Simulation summary

crystal, functional, smallest cross-interface atomic separation [Å], dipole potential step across the interface [eV]
film of orthorhombic YGe (010) on orthorhombic Ba5Sb4 (100), r2SCAN+rVV10, 2.75, 0.333
film of orthorhombic CuSe2 (010) on monoclinic Cu2GeS3 (010), r2SCAN+rVV10, 2.41, 0.0661